DFT results

Formula, Space group, Case, Method, Result
WCu, "R-3m, #166", -, PBEsol, lattice constant a 2.678 Å; lattice constant c 13.46 Å; density 14.74 g/cm³; mean distance to the nearest neighbour 2.678 Å; shortest distance from Cu to its first shell of neighbours 2.678 Å; longest distance from Cu to its first shell of neighbours 2.725 Å
Sb2Te3, -, sheet, PBEsol, lattice constant a 4.237 Å; mean distance to the nearest neighbour 3.013 Å; height between the outermost atoms 7.344 Å